Compound	System	Functional	Remark	Result
C₃≡Si• defect near the nitrided SiO2/4H-SiC interface on the (0001) and (000-1) faces	0.7 Å into the 4H-SiC from interface 1, the Si face, (0001), of 4H-SiC against nitrided SiO2, total charge 0, reaction: Si• + HCl → Si-Cl + H	r²SCAN+rVV10	one path at one site in one model; not checked against measurements	initial-state energy relative to the isolated neutral dangling bond and gas-phase HCl 0.40 eV; energy of the transition state with respect to the neutral dangling bond plus free HCl 0.54 eV; energy of the final state with respect to the neutral dangling bond plus free HCl -0.07 eV; reaction energy from isolated reactants to isolated products 0.00 eV
a Ge dangling bond (backed by two Ge and one O) near the interface of SiO2 on Ge(001)	0.6 Å into the Ge from interface 1, total charge 0, reaction: Ge• + HCl → Ge-Cl + H	RPBE	one path at one site in one model; the released atom ends up bonded, not free; an end point may not be fully relaxed; may include a change elsewhere in the stack; the path dips below its start; not checked against measurements	initial-state energy relative to the isolated neutral dangling bond and gas-phase HCl 1.56 eV
unsaturated Ga bond with As_2O back-bonds near the interface of Al2O3 on cation-terminated In0.5Ga0.5As(001)	0.5 Å into the In0.5Ga0.5As from interface 1, the upper cation-terminated (001) face of In0.5Ga0.5As against Al2O3, total charge 0, reaction: among the atoms of Ga• + HCl, a step that breaks As-In, In-O, O-Al and Cl-H and forms In-O, In-Cl, Ga-H and Al-O	HSE	one path at one site in one model; the reactants have a lower arrangement; not checked against measurements	initial-state energy relative to the isolated neutral dangling bond and gas-phase HCl 0.24 eV